DFT results

formula	space group	case	method	remark	result
pre-reaction adduct for gas-phase formation of SiCl<sub>2</sub>(CH<sub>2</sub>CH<sub>2</sub>CH<sub>3</sub>) and SiCl(OSiH<sub>3</sub>)<sub>3</sub> from SiCl<sub>3</sub>(CH<sub>2</sub>CH<sub>2</sub>CH<sub>3</sub>) and Si(OSiH<sub>3</sub>)<sub>3</sub>	-	doublet; second reactant: a molecular model of an E′ centre, which is a threefold Si with an unpaired electron; surface modeled: silica	ωB97M-V//ωB97X-D3(BJ)	not checked against measurements	enthalpy at 298 K with respect to the infinitely separated reactants -25.6 kJ/mol
Si(001)-2x1:H	-	reaction BCl3(g) + H* → BCl2* + HCl(g) (exchange with a surface group; the two bonds swap partners) at a surface Ge atom next to Si, lateral cell area of 2.36 nm²	transition-state theory on ωB97M-V//r²SCAN+rVV10	not checked against measurements	log rate (base 10, s⁻¹ per free site) with the gas at 1 Torr as the initial state, at 400 °C -7.9; log rate (base 10, s⁻¹ per free site) with the gas at 1 Torr as the initial state, at 600 °C -5.5; log rate (base 10, s⁻¹ per free site) with the gas at 1 Torr as the initial state, at 800 °C -3.9; log rate (base 10, s⁻¹ per free site) with the gas at 1 Torr as the initial state, at 1000 °C -2.8; log10 of the rate constant in s⁻¹ from the adsorbed state at 400 °C 0.4; log10 of the rate constant in s⁻¹ from the adsorbed state at 600 °C 3.2
isolated Mo adatom on Rh(111) covered with 0.25 ML of C	-	-	DFT (PBEsol)	the added element's arrangement is assumed	closest C separation at the diffusion saddle point (lowest-barrier hop) 2.10 angstrom; transition-state height above the clean surface's topmost atom, for the lowest-barrier hop 0.82 angstrom; Bader charge at the saddle point for the most favorable hop 1.05 e; absolute value of the Hirshfeld-projected spin moment on the adatom, easiest-hop TS 0.00 μ_B
monoclinic HfO2	P21/c	Ta on Hf's site, charge -1, spin 1, about C1 symmetry, nucleus: O with 3 Hf at 2.13 to 2.23 Å and 1 Ta at 2.21 Å, 2.21 Å from the atom with the most spin	hybrid DFT (HSE06)	-	¹⁷O principal hyperfine coupling constant (smallest in magnitude) -2.20 MHz; principal component of A(¹⁷O) with the second-largest magnitude 2.33 MHz; ¹⁷O principal hyperfine coupling constant (largest in magnitude) 5.76 MHz; core correction A<sub>1c</sub> to the ¹⁷O Fermi-contact hyperfine coupling 1.31 MHz
reaction 1/2 [RhCl(PF3)2]2(g) + 4/3 AlH3(N(CH3)3)(g) → RhAl(s) + 1/3 AlCl3(g) + 4/3 N(CH3)3(g) + 2 PF3(g) + 2 H2(g)	-	-	CCSD(T) with measured sublimation enthalpies and rev-vdW-DF2's formation energy of the solid	-	enthalpy of reaction at 298 K -2.10 eV
amorphous In2O3	-	In atom (bonded to 6 O at 2.05 to 2.40 Å), defect-free, quenched sample 1	r²SCAN with semicore states	such values missed their lab check, which had only other elements; a learned potential made the glass	¹¹⁵In C_Q -184 MHz
the reaction cyclo[CH2CH2CH2CH2CH2CH]* → cyclo[CH2CH2CH2CH2CHCH]* + H* on Al-terminated γ-TiAl(110)	-	-	optB88-vdW//rev-vdW-DF2	the same calculation in rev-vdW-DF2 missed its lab check	activation barrier relative to the adsorbed reactant 1.09 eV
a-Si<sub>4</sub>O<sub>5</sub>N<sub>2</sub>	-	reaction Si-N + NH3 → Si-NH2 + H-N of one molecule with one Si-N bond, attack at Si bearing 3 O and 1 N, one 1.76 Å bond chosen as representative, leaving N attached to 3 Si with its other bonds 111° and 119° from it	PBE0-D3(BJ) on r²SCAN+rVV10 geometries	not checked against measurements; a learned potential made the glass	energy of the unreacted molecule adjacent to the bond vs. the isolated molecule and guest-free glass -0.04 eV
layered hexagonal Ga<sub>0.75</sub>Sc<sub>0.25</sub>N alloyed with B (2.08% of the cation sublattice), flat layers imposed	-	no applied stress, one SQS realization with cell contents Ga<sub>35</sub>Sc<sub>12</sub>BN<sub>48</sub>	DFT (r2SCAN)	the same calculation in HSE06 missed its lab check	calculated electronic band gap (counting any defect levels) 2.1 eV
Si	-	Te–B complex (Te<sub>Si</sub>–B<sub>Si</sub>), charge 0, Cs but nearly C3v symmetry, local vibrational mode: the 2nd highest of 2	HSE06 at r²SCAN's lattice	-	harmonic vibrational frequency (64-site supercell, single k-point) 631 cm⁻¹
4H-SiC(0001) with all other sites capped by H	-	reaction SiCl2(g) + CH3* → CH2(SiHCl2)* (insertion in a surface bond) at a surface Si atom, H* on an Si next to the site, 0.98 nm² cell	r²SCAN+rVV10	-	Bader charge of the reacting C atom at the transition state -1.09 e; Bader charge of the reacting H atom at the transition state -0.35 e; Bader charge of the reacting Si atom at the transition state 2.16 e
isolated system of one neutral yttrium atom and one neutral platinum atom	-	lowest-lying electronic state obtained	scalar-relativistic r²SCAN	-	ΔE from the lowest to the next-lowest electronic configuration found at R = 0.35 Å 0.66 eV; ΔE from the lowest to the next-lowest electronic configuration found at R = 0.4 Å 0.31 eV; ΔE from the lowest to the next-lowest electronic configuration found at R = 0.45 Å 0.22 eV; ΔE from the lowest to the next-lowest electronic configuration found at R = 0.5 Å 0.27 eV; ΔE from the lowest to the next-lowest electronic configuration found at R = 0.6 Å 0.88 eV; ΔE from the lowest to the next-lowest electronic configuration found at R = 0.7 Å 0.92 eV
Mo(NMe2)4 adsorbed on hydroxylated anatase TiO2(001), with 4.7 terminal OH per nm²	-	adsorbed without dissociation, 0.78/nm²	rev-vdW-DF2//r²SCAN+rVV10	not checked against measurements; the gap nearly closes, so it's sensitive to the cell and method; the real surface's reconstruction is left out	ΔE<sub>ads</sub> (negative means binding) -0.87 eV
CCH<sub>2</sub>CH<sub>2</sub>CCCHCHC* → CCH<sub>2</sub>CH<sub>2</sub>C* + CCHCHC* on Ir(111) precovered with 5.8 O atoms/nm²	-	lateral cell area: 1.03 nm²	r²SCAN+rVV10//rev-vdW-DF2	the same calculation in rev-vdW-DF2 missed its lab check on clean surfaces' barriers; the barrier may be too high, as the path starts above the reactants' lowest state; the layer rearranges into a higher form than its reference, and a lower one may exist	reverse E<sub>a</sub> relative to isolated adsorbed products 1.88 eV; change in apparent activation energy relative to the clean surface, both measured from the gas phase 1.62 eV
the gas-phase reaction CoCp(CO)(PEt3) → CoCp(PEt3) + CO	-	-	r²SCAN-D4//PBE0-D3(BJ)	this method missed its lab check; the functionals disagree widely	reaction enthalpy for bond cleavage at 298 K 211.5 kJ/mol
TiO<sub>2</sub> in the rutile structure with Ti partially replaced by La and Mo (2 and 1, respectively, in 8 formula units)	-	most stable configuration found, cell and ions fully relaxed, P1 symmetry, ideal rutile axes (a ≤ b)	DFT (LDA)	not checked against measurements; the rutile cell is partly reconstructed	unit cell parameter a 4.945 angstrom; length of lattice vector b 4.974 angstrom; c lattice parameter 3.217 angstrom; formula-unit volume 38.23 Å^3; largest departure of a unit-cell angle from 90° 10.9 °
Langmuir–Hinshelwood step cyclo[C(CHCH<sub>2</sub>)CHCHCHCH](a) + O(a) → cyclo[C(CHCH)CHCHCHCH](a) + OH(a) over Co(0001)	-	-	rev-vdW-DF2	not checked against measurements	ΔE<sub>rxn</sub> (species adsorbed separately) 0.29 eV
gaseous ZrOBr2⁺	-	doublet, cation of: dibromooxozirconium	ωB97X-D3(BJ)	-	interatomic distance d(Zr-O) 1.686 angstrom; Zr(center)–Br(ligand) distance 2.563 angstrom; ∠Br–Zr–Br 69 °; ∠Br–Zr–O 109 °
tetragonal (P42/nmc) ZrO2 with Al on 6.25% of the cation sites, Sc on 6.25% of the cation sites and compensating vacancies on 3.12% of the O sites	-	stress-free, one quasi-random Zr28Al2Sc2O62 cell	DFT (LDA)	not checked against measurements; the tetragonal cell is distorted, and is tetragonal only on average	shortest axis of the pseudocubic unit cell 5.027 angstrom; length of the middle pseudocubic axis 5.034 angstrom; longest edge of the pseudocubic cell 5.089 angstrom
Mo(110) (clean surface)	-	HfCl4 adsorbed on a full inhibitor layer of ethanol (bound by EtOH → C2H5O* + ½ H2; 5.9 per nm²), supercell area 1.54 nm², p<sub>gas</sub> = 10 Pa	transition-state theory on optB88-vdW//r²SCAN+rVV10	not checked against measurements; with estimated vibrations	log10 of the equilibrium fractional coverage by the intact molecule at 250 °C, ignoring reactions -7.8
a-InGaZnO<sub>4</sub> model prepared by cooling at 3 K/ps	-	Zn atom (bonded to 4 O; 3.18 Å from the defect) at an O vacancy (charge +2; the missing O was bonded to 2 In and 1 Ga; nearest metals In at 2.5 Å, In at 2.6 Å, Ga at 2.6 Å, Ga at 3.2 Å and Zn at 3.2 Å)	LAK on r²SCAN geometries	such values missed their lab check; a learned potential made the glass	C_Q (e²qQ/h) of ⁶⁷Zn -19.2 MHz
bare Pt(111)	-	one impact of a neutral 6.8 eV Xe atom, incident at 30° from the normal, on a line that passes 1.38 Å from Pt at the top and 1.69 Å from Pt at the top, slab at 0 K, at the moment of the greatest force on the projectile	PBEsol on r²SCAN geometries	not checked against measurements; one trajectory, not a mean	PE vs. resting slab + distant projectile 3.13 eV
the reaction Al(CH3)3* → Al(CH3)2* + CH3* on Al/Ni-terminated NiAl(110) precovered with 3.2 CH2CHCH2 per nm²	-	0.94 nm² cell	harmonic transition-state theory on optB88-vdW//rev-vdW-DF2	the same calculation in rev-vdW-DF2 missed its lab check on clean surfaces' barriers; the saddle has no imaginary mode on a rigid slab; may be too fast, as any rise to the separated fragments isn't counted	base-10 logarithm of the forward reaction rate constant in s⁻¹ at 200 °C 7.2; base-10 logarithm of the forward reaction rate constant in s⁻¹ at 300 °C 7.9; base-10 logarithm of the forward reaction rate constant in s⁻¹ at 400 °C 8.4; log10 of the reactive sticking coefficient at 300 °C, neglecting site blocking by the layer -5.2
polar orthorhombic ZrO<sub>2</sub> (space group 29) with cation-site Lu at 6.25% and compensating O vacancies on 1.56% of the O sublattice	-	(001) layer strained biaxially by -2%, random alloy modelled by a single Zr<sub>30</sub>Lu<sub>2</sub>O<sub>63</sub> SQS, no domain walls, long axis as 1 and polarization direction as 3, fluorite taken as the nonpolar reference	r²SCAN+rVV10	not checked against measurements	elastic stiffness C<sub>44</sub> 85 GPa; elastic stiffness C<sub>55</sub> 89 GPa; elastic stiffness C<sub>66</sub> 130 GPa